DFT results

Mo1 S6 Sn1 Zr1 (P3m1, #156) by HSE06 → DOS near E_F (about ±0.2 eV) 0.116 states/eV per atom
B2 Cr1 Nb1 (Amm2, #38) by r²SCAN → DOS near E_F (about ±0.2 eV) 0.512 states/eV per atom, Fermi velocity averaged over the Fermi surface 3.888 10⁵ m/s
Al5 W1 (R32, #155), +2% biaxial strain in the (10-10) plane, other dimensions held by OFR2 → DOS near E_F (about ±0.2 eV) 0.275 states/eV per atom, ΔE vs. the undeformed cell 11.93 meV atom⁻¹, average in-plane stress (tensile positive) 6.416 GPa
BaTaO2 (C2/m) by HSE06 → DOS near E_F (about ±0.2 eV) 0.541 states/eV per atom, Fermi velocity averaged over the Fermi surface 4.654 10⁵ m/s
Ag1 Cu1 Ga2 Mn4 (Pm, #6) by HSE06 (remark: doubtful: the run may have ended in a false, metastable or unconverged electronic or spin state) → DOS near E_F (about ±0.2 eV) 0.380 states/eV per atom
CuMoSe3Te (Pm) by rev-vdW-DF2 → DOS near E_F (about ±0.2 eV) 0.628 states/eV per atom
Ag5 Mn2 Sb1 (I4/mmm, #139), on the lattice of Pd5Mn2Sb by r²SCAN+rVV10 → DOS near E_F (about ±0.2 eV) 0.406 states/eV per atom, maximum local spin moment 4.144 Bohr magnetons
Mn1 Pt1 Zn2 (I4/mmm, #139), at 3 GPa by PBEsol+SOC → DOS near E_F (about ±0.2 eV) 0.309 states/eV per atom, maximum local spin moment 3.474 Bohr magnetons, maximum absolute m_orb over all atomic sites 0.036 Bohr magnetons
Fe1 Mg1 Sc2 (P4/mmm, #123), +1% biaxial strain in the (001) plane by PBEsol → DOS near E_F (about ±0.2 eV) 0.471 states/eV per atom, ΔE vs. the undeformed cell 1.763 meV atom⁻¹, average in-plane stress (tensile positive) 1.444 GPa
Ga1 Ge1 Rh2 Y1 (P4/nmm, #129) by M11-L → DOS near E_F (about ±0.2 eV) 0.572 states/eV per atom
Mo7 W1 (Fm-3m, #225) by rVV10 → DOS near E_F (about ±0.2 eV) 1.360 states/eV per atom
Al3 Fe5 (Im-3m, #229), -1% biaxial strain in the (001) plane by PBEsol+SOC → DOS near E_F (about ±0.2 eV) 0.953 states/eV per atom, maximum local spin moment 2.111 Bohr magnetons, maximum absolute m_orb over all atomic sites 0.043 Bohr magnetons
L12 Cu3Ag by BLYP → DOS near E_F (about ±0.2 eV) 0.350 states/eV per atom, Fermi velocity averaged over the Fermi surface 9.133 10⁵ m/s
Ag2 In2 Y1 (I4/mmm, #139) by LDA → DOS near E_F (about ±0.2 eV) 0.464 states/eV per atom
Si2 Sn3 (R-3m, #166), at 1 GPa by r²SCAN → DOS near E_F (about ±0.2 eV) 0.029 states/eV per atom
Cr1 O6 Pb2 W1 (Fm-3m, #225), +0.8% uniaxial strain along [110] by PBEsol → DOS near E_F (about ±0.2 eV) 0.201 states/eV per atom, DOS spin polarization near E_F -93.52 %, maximum local spin moment 2.303 Bohr magnetons, ΔE vs. the undeformed cell 0.354 meV atom⁻¹, uniaxial tensile stress (negative in compression) 1.386 GPa
Pd4 Rh1 Sc5 (P4/mmm, #123), +1% biaxial strain in the (100) plane by r²SCAN → DOS near E_F (about ±0.2 eV) 0.571 states/eV per atom, average in-plane stress (tensile positive) 1.927 GPa
Sr2CuPd3P4 (P-4m2), +3% biaxial strain in the (001) plane, other dimensions held by MS1 (remark: doubtful) → DOS near E_F (about ±0.2 eV) 0.408 states/eV per atom
Lu3C2 (P-3m1) by optB88-vdW → DOS near E_F (about ±0.2 eV) 0.443 states/eV per atom
Au3 Cu3 Pd2 (P2/m, #10) by PBEsol → DOS near E_F (about ±0.2 eV) 0.429 states/eV per atom
V5CuFe4 (P4/mmm) by LDA (VWN) → DOS near E_F (about ±0.2 eV) 1.300 states/eV per atom, maximum local spin moment 0.000 Bohr magnetons
Ni3 Se4 (R-3m, #166), on the lattice of Pt3Se4 by r²SCAN+rVV10 → DOS near E_F (about ±0.2 eV) 0.522 states/eV per atom
N5 Si1 Zr4 (R-3m, #166) by WC (remark: doubtful) → DOS near E_F (about ±0.2 eV) 0.365 states/eV per atom
HfTi2Cu (P4/mmm) by WC → DOS near E_F (about ±0.2 eV) 0.988 states/eV per atom, Fermi velocity averaged over the Fermi surface 2.177 10⁵ m/s